According to HSE06 hybrid DFT, substitutional zirconium on the hafnium site in monoclinic hafnium(IV) oxide (remark: shallow levels aren't counted) has a highest stable q of 0 e and a lowest stable net charge of -1 e.